First-principles data

compound & space group & case & theory & remark & result \\
\hline
AlCV2 & #194 & O hopping between interstitial positions, in the fastest direction, within the (001) plane, under 1 bar of O2, as if the solution stayed dilute and no compound formed & PBEsol + harmonic transition-state theory on rescaled r2SCAN geometries and vibrations & not checked against measurements; one saddle of the network is mostly a move of host atoms, with an assumed prefactor; beyond the dilute limit, so only a formal value & log₁₀ of the permeability Φ (atoms m⁻¹ s⁻¹) at 100 °C 33.7; log₁₀ of the permeability Φ (atoms m⁻¹ s⁻¹) at 400 °C 26.5; log₁₀ of the permeability Φ (atoms m⁻¹ s⁻¹) at 800 °C 23.2 \\
diamond cubic Si & - & complex of Ga at a substitutional site and In at a substitutional site (GaSi–InSi), net spin 1 μB at charge -1 and 0 μB at charge -2 & HISS & the pair isn't bound at some charges; such barriers missed their lab check, and real ones can be far lower & classical barrier for electron capture at charge state -1 (configuration-coordinate diagram) 0.01 eV; Marcus barrier for electron capture in charge state -1 0.01 eV; Marcus barrier for valence-band hole capture by the -2 charge state 1.48 eV \\
zinc-blende AsGa & - & substitutional Mo impurity at the Ga site (MoGa), net spin 1 μB at charge 0 and 0 μB at charge -1 & DD-r2SCAN & the spin is unsure; such values missed their lab check & lattice relaxation energy in charge state 0, starting from the relaxed structure of charge state -1 0.07 eV; dimensionless Huang–Rhys coupling constant S for the defect relaxing in charge state 0 from its charge -1 geometry 3.0; effective harmonic phonon energy of the q = 0 potential energy curve in the 0/-1 configuration coordinate diagram 20 meV; lattice relaxation energy in charge state -1, starting from the relaxed structure of charge state 0 0.07 eV; dimensionless Huang–Rhys coupling constant S for the defect relaxing in charge state -1 from its charge 0 geometry 3.0; effective harmonic phonon energy of the q = -1 potential energy curve in the 0/-1 configuration coordinate diagram 21 meV \\
solid Bi(O2CCF3)3 & - & molecules joined by long bonds, space group P21/c, 4 formula units per primitive cell & rev-vdW-DF2 & - & d_avg(Bi–O) 2.407 Å; smallest intermolecular F–C separation 2.98 Å; smallest intermolecular O–C separation 3.11 Å; smallest intermolecular F–O separation 2.83 Å; smallest intermolecular Bi–O separation 2.41 Å \\
baddeleyite-type HfO2 & - & complex of a substitutional N impurity at the O site and a substitutional N impurity at the O site (NO–NO), on the O site with 3 Hf neighbours at a mean 2.08 Å and the O site with 3 Hf neighbours at a mean 2.08 Å, net spin 1 μB at charge +3 and 2 μB at charge +2, in a metastable form at charge +2 & HSE06 + one-dimensional multiphonon theory & it has rearranged away from the named sites; the host also self-traps holes; the repulsion is overstated; depends on where the coupling is taken; such values missed their lab check badly, and real capture can be far faster & hole-capture cross section of the +2 charge state at 300 K, direct multiphonon process 2e-21 cm²; hole-capture cross section of the +2 charge state at 150 K, direct multiphonon process 2.6e-23 cm²; hole-capture cross section of the +2 charge state at 450 K, direct multiphonon process 2.1e-20 cm²; direct multiphonon hole capture coefficient at 300 K for the defect in charge state +2 1.3e-14 cm³/s; activation energy of the hole capture cross section near 300 K for charge state +2 0.16 eV \\
Ru(0001), with a full layer of H in fcc hollows & - & recoil ejection of RuH from the surface, kick along the outward normal to the group RuH as a whole with ligands that it shared with its neighbours, which has 9 Ru-Ru, 2 Ru-H and 2 H-Ru bonds to the surface and whose Ru lies 1.04 Å below the highest atom, 1.01 nm² cell at 0 K & RPBE on r2SCAN geometries & the same calculation in r2SCAN missed its lab check on differences between elements' cohesive energies & E_removal (neutral RuH to infinite separation, unrelaxed) 7.74 eV \\
a-Hf0.5Zr0.5O2/a-SiO2 interface with a nearby oxygen vacancy & - & 1.3 Å into the amorphous Hf0.5Zr0.5O2 from interface 2, total charge +1, reaction: H in the O vacancy → the vacancy + H on a nearby anion & r2SCAN + harmonic transition-state theory & one path at one site in one model; only H's modes are counted, with one too many at the saddle; no tunnelling; not checked against measurements & forward kinetic isotope effect, kH/kD, at 125 °C 0.6; forward kinetic isotope effect, kH/kD, at 400 °C 0.7; ratio of reverse rate constants for H and D, kr(H)/kr(D), at 125 °C 1.3; ratio of reverse rate constants for H and D, kr(H)/kr(D), at 400 °C 1.1 \\
amorphous Ga-Zn-O with Ga:Zn = 1:5 & - & O atom (bonded to 1 Ga and 2 Zn; 2.98 Å from the defect) (the higher in coupling of 2 such) at interstitial H (charge -1; as H on metal; nearest metals Zn at 1.7 Å, Zn at 1.8 Å, Zn at 2.8 Å, Zn at 3.3 Å and Zn at 3.4 Å) & LAK on r2SCAN geometries & such values missed their lab check; a learned potential made the glass; usually not the lowest form at this charge & C_Q(¹⁷O) 4.91 MHz \\
SiO2(101) (α-cristobalite, 4.9 single silanols/nm²) & - & reaction O-SiCl3* + OH → O-SiCl2(OH)* + Cl (ligand's substitution by a radical; following O-H* + SiCl4 → O-SiCl3* + HCl; the grafted Si is bonded to one O of the surface), 1.63 nm² cell & r2SCAN+rVV10 & - & final length of the Si-O bond formed in the reaction 1.63 Å \\
single In adatom at a densely packed step edge of Al(100) & - & - & transition-state theory on PBEsol with r2SCAN+rVV10's prefactor & the same calculation in r2SCAN+rVV10 missed its lab check on barriers & step-edge diffusion hop rate per path along the lower side of the step at 25 °C 5.7e+09 s⁻¹; step-edge diffusion hop rate per path along the lower side of the step at 100 °C 1.8e+10 s⁻¹; step-edge diffusion hop rate per path along the lower side of the step at 250 °C 6.6e+10 s⁻¹ \\
B3-type GaN with cation-site occupancies of 6.25% Zn and 2.08% W & - & stress-free, one quasi-random Ga44Zn3WN48 cell & HSE06 on r2SCAN+rVV10 geometries & this method missed its lab check & theoretical band-gap energy (counting any defect levels) 2.76 eV \\
α-Al2O3 & - & complex of a substitutional Ga impurity at the Al site and an O self-interstitial (Ga(Al)–O(i)), charge -1, spin 1/2, about C1 symmetry, nucleus: Al with 7 O at 1.86 to 2.15 Å, 1.98 Å from the atom with the most spin, mean of 2 alike & HSE06 & this charge is never the stable one; the isotropic part lacks core polarization & isotropic ²⁷Al HFCC -31.4 MHz; ²⁷Al dipolar hyperfine coupling b (A∥ = a_iso + 2b) 0.81 MHz \\
the aqueous cleavage of the Si-O bond of Si(OH)3-OSi(NH2)3 (a cluster model of silicon oxynitride) by HF with H3O⁺ & - & 3 further explicit waters, etchant at 1 mol/L, its parts already together, associative path & B3LYP-D4/C-PCM & this method missed its lab check & ΔG at 25 °C from the lower to the upper of the two points defining the ωB97M-V barrier 45.2 kJ mol⁻¹ \\
the gas-phase oxidative addition Rh(MeCp) + GeH4 → RhH(GeH3)(MeCp) & - & - & collision theory for hard spheres 5 Å across & not checked against measurements; no saddle was found, and the real rate may be far lower; one step's saddle wasn't found in DFT; needs a change of spin, so may be far slower; may be far slower at low pressure & log₁₀ k∞ at 100 °C (upper limit, singlet PES, k∞ in cm³ molec⁻¹ s⁻¹) -9.5; log₁₀ k∞ at 200 °C (upper limit, singlet PES, k∞ in cm³ molec⁻¹ s⁻¹) -9.5; log₁₀ k∞ at 300 °C (upper limit, singlet PES, k∞ in cm³ molec⁻¹ s⁻¹) -9.4; log₁₀ k∞ at 400 °C (upper limit, singlet PES, k∞ in cm³ molec⁻¹ s⁻¹) -9.4 \\
AlSc & #221 & complex of an interstitial O atom and a vacant Sc site (O(i)–Va(Sc)) & GGA-PBEsol & not checked against measurements & formation energy relative to the most stable O site in the extreme Sc-rich limit, where a native defect has zero formation energy 1.30 eV; formation energy relative to the most stable O site in the extreme Al-rich limit, where a native defect has zero formation energy 0.34 eV; ΔEf relative to the most stable O site (midpoint chemical potentials) 0.82 eV \\
TaCl5 on hydroxylated β-Ga2O3(010) (5.8 terminal and 5.8 bridging OH per nm²) & - & coverage 0.73 per nm², intact & HSE06-D3//r2SCAN+rVV10 & not checked against measurements; a bond of the surface opens & electronic adsorption energy ΔE_ads, exothermic negative -2.36 eV \\
the aqueous cleavage of the Ge-Si bond of GeH2(SiH3)-SiH3 (a cluster model of SiGe) by OH⁻ & - & 6 further explicit waters, etchant at 1 mol/L, direct path with no adduct & LC-ωPBE-D3(BJ)/SMD//B3LYP-D4 & this method missed its lab check; the change with temperature is unreliable; ωB97M-V's barriers for Ge and SiGe are far above those from measured etch rates & common logarithm of the transition-state theory (TST) rate per bond per second in 1 molar etchant at 80 °C -7.8 \\
missing In atom near the interface of Al2O3 on In0.5Ga0.5As(001) terminated by cations & - & 0.3 Å into the In0.5Ga0.5As from interface 2, the lower cation-terminated (001) face of In0.5Ga0.5As against Al2O3, at a site bonded to 2 As + 3 O & TASK & one site in one model; shallow levels aren't counted; the defect moves or rebonds away from this site; includes a wider rearrangement of the stack & stable charge state at the VBM of In0.5Ga0.5As 1 e; q (EF at In0.5Ga0.5As CBM) -1 e \\
H3PO4 + Ge(OH)2(GeH3)(OGeH3) → P(O)(OH)2(OGe(OH)2(GeH3)) + GeH3(OH) in water & - & undissociated molecules at 1 mol/L in pure water, no explicit solvent & PBE0-D3(BJ)/SMD//B3LYP-D4 & checked against only a few measurements & reaction Gibbs energy ΔrG at 25 °C -12.4 kJ mol⁻¹ \\
gaseous CoF(CO)3 & - & name: tricarbonylfluorocobalt & G0W0@ωB97X-D3(BJ)//ωB97X-D3(BJ) & not checked against measurements; a ground state's spin is unsure & binding energy of occupied level 13 counted down from the HOMO, degenerate levels counted once 20.0 eV; binding energy of occupied level 14 counted down from the HOMO, degenerate levels counted once 20.3 eV; binding energy of occupied level 15 counted down from the HOMO, degenerate levels counted once 33.0 eV; binding energy of occupied level 16 counted down from the HOMO, degenerate levels counted once 36.2 eV \\
amorphous In-Ga oxide (In:Ga = 1:5) & - & Ga atom (bonded to 4 O; 2.39 Å from the defect) at interstitial H (charge +1; as a hydroxyl; nearest metals Ga at 2.4 Å, Ga at 2.6 Å, Ga at 2.9 Å, Ga at 2.9 Å and In at 3.1 Å) & r²SCAN & such values missed their lab check; a learned potential made the glass; includes a lasting rearrangement of the glass & ⁷¹Ga quadrupolar coupling constant C_Q -15.7 MHz; EFG tensor asymmetry 0.72 \\
pristine TiN(100) & - & N atom (bonded to H and 2 C, and to Ti of the surface) of intact adsorbed HNEtMe, coverage 0.86 per nm² & r2SCAN on r2SCAN+rVV10 geometries & - & initial-state Bader charge of N (no core hole) -1.18 e \\
the aqueous cleavage of the Ti-O bond of TiF3-OTi(OH)3 (a cluster model of TiO2) by acid hydrolysis with H3O⁺ & - & 3 further explicit waters, etchant at 1 mol/L, hydrolysis & r2SCAN-D4/SMD//B3LYP-D4 & this method missed its lab check; the change with temperature is unreliable; the metal has fewer neighbors than in many solids, so may react far more easily than its film; the metal may hold too few waters; ωB97M-V's barriers on metals are below measured ones; forms with a further bridge, which can be much lower, were left out & common logarithm of the transition-state theory (TST) rate per bond per second in 1 molar etchant at 80 °C 3.7; common logarithm of the transition-state theory (TST) rate per bond per second in 1 molar etchant at 160 °C 5.4 \\
amorphous In-Zn-O with In:Zn = 2:1 & - & Zn atom (neighbours O at 2.00, 2.01, 2.13 and 2.32 Å; H at 1.74 Å; nearest metal In at 3.11 Å; 1.74 Å from the defect) at an O vacancy with one H 3.3 Å away (charge -1; as H on metal; the missing O was bonded to 3 In and 1 Zn; the metals nearest to the vacant site are In at 1.8 Å, In at 1.9 Å, In at 2.0 Å, In at 3.4 Å and In at 3.5 Å) & r2SCAN ΔSCF & not checked against measurements; a learned potential made the glass; metals trap two of the electrons, and in HSE06 such forms are almost never as stable as charge +1; without the cell's charged background, about 0.2 eV higher per unit of positive charge & Zn 2p XPS binding energy shift vs. the mean over Zn atoms in the defect-free film 0.24 eV \\